DFT results

## monoclinic zirconium dioxide (space group P21/c), Se incorporated on the O sublattice, charge -1, spin 1/2, on the O site with 3 Zr at a mean 2.09 Å, about C1 symmetry, nucleus: Zr with 7 O at 2.06 to 2.29 Å, 3.13 Å from the atom with the most spin
DFT-HSE06 results
remark: hardly checked against measurements for such a metal; much of the isotropic part may be the PAW potential's error; the isotropic part is numerically unsure by about 3 MHz; the orbital term is left out, and may be large; the isotropic part lacks core polarization
isotropic hyperfine parameter a for zirconium-91: 33.3 MHz